Calculations on the reaction Si-N + HBr → Si-Br + H-N of one molecule with one Si-N bond in non-crystalline Hf2Si2O5N2 (one 1.78 Å Si-N bond singled out for a low TS, attacked Si center bearing 2 O and 2 N, outgoing N attached to 1 Si and 3 Hf with its other bonds 98°, 112° and 136° from the one that breaks) with transition-state theory on r²SCAN+rVV10 (remark: not checked against measurements; a learned potential made the glass; other bonds change too; may be several orders of magnitude too high; the search is unsure in glasses with a metal; the highest of 2 saddles; rough, as the saddle's unstable mode wasn't resolved; a higher saddle may lie on the way; no tunnelling or back reaction) yield a reaction rate per bond at 25 °C in equilibrium with a gas reservoir at 1 bar (log10 of the value in s⁻¹) of -30.5.
With transition-state theory on r²SCAN+rVV10, we obtain for the reaction Si-C + CH3OH → Si-OCH3 + H-C of one molecule with one Si-C bond in a-SiBCN containing 8 at.% H (Si28B24N54C8H10 cell) (for one representative 1.9 Å Si–C bond, attacked Si coordinated by 3 N and 1 C, leaving C by 2 B and 2 Si, at 99°, 107° and 119° to the breaking bond) (remark: not checked against measurements; the glass is a bond-switching model; other bonds change too; this glass's gap and easiest reactions may be those of defects; may be several orders of magnitude too high; the highest of 2 saddles; no tunnelling or back reaction) a reaction rate per bond at 25 °C in equilibrium with a gas reservoir at 1 bar (log10 of the value in s⁻¹) of -108.9.
With transition-state theory on r²SCAN+rVV10, we obtain for the reaction Si-H + NH3 → Si-NH2 + H2 of one molecule with one Si-H bond in hydrogenated amorphous silicon (a-Si:H) containing 10% hydrogen (H12Si108 supercell) (single 1.5 Å Si–H bond, a low-TS choice, attacked Si with r(Si–H) = 1.50 Å and r(Si–Si) = 2.32, 2.36, 2.37 Å, leaving H linked to 1 Si) (remark: not checked against measurements; a learned potential made the glass; some cells of the glass have a lower form; may be several orders of magnitude too high; the highest of 2 saddles; no tunnelling or back reaction) a reaction rate per bond at 25 °C in equilibrium with a gas reservoir at 1 bar (log10 of the value in s⁻¹) of -6.8.
With transition-state theory on r²SCAN+rVV10, we obtain for the reaction Ti-O + NH3 → Ti-NH2 + H-O of one molecule with one Ti-O bond in non-crystalline TiSi2O6 (one typical bond, r = 1.93 Å, θ(Ti–O–Ti) = 92°/128° to it, nearest neighbors of attacked Ti: 5 O, of leaving O: 3 Ti) (remark: not checked against measurements; a learned potential made the glass; other bonds change too; the search is unsure in glasses with a metal; no tunnelling or back reaction) a reaction rate per bond at 400 °C in equilibrium with a gas reservoir at 1 bar (log10 of the value in s⁻¹) of -3.3 and a reaction rate per bond at 900 °C in equilibrium with a gas reservoir at 1 bar (log10 of the value in s⁻¹) of 1.0.
With transition-state theory on r²SCAN+rVV10, we obtain for the reaction Sr-O + H2 → Sr-H + H-O of one molecule with one Sr-O bond in non-crystalline SrTiO3 (one representative site: d(Sr–O) = 2.36 Å, attacked Sr neighbors 8 O, leaving O neighbors 1 Ti + 3 Sr, ∠Sr–O–X = 102°, 110°, 118° from this bond) (remark: not checked against measurements; a learned potential made the glass; other bonds change too; may be several orders of magnitude too high; the search is unsure in glasses with a metal; reducing the cations instead may be far more favourable; the attacked bond doesn't fully break; no tunnelling or back reaction) a reaction rate per bond at 25 °C in equilibrium with a gas reservoir at 1 bar (log10 of the value in s⁻¹) of -24.2.
Calculations on the reaction Ge-Se + NH3 → Ge-NH2 + H-Se of one molecule with one Ge-Se bond in amorphous GeSe (at one 2.4 Å bond picked as typical, with the attacked Ge bonded to 4 Se, and the leaving Se to 2 Ge at an angle of 98° to the bond) with transition-state theory on r²SCAN+rVV10 (remark: not checked against measurements; a learned potential made the glass; other bonds change too; may be several orders of magnitude too high; a higher saddle may lie on the way; no tunnelling or back reaction) yield a reaction rate per bond at 25 °C in equilibrium with a gas reservoir at 1 bar (log10 of the value in s⁻¹) of -21.4.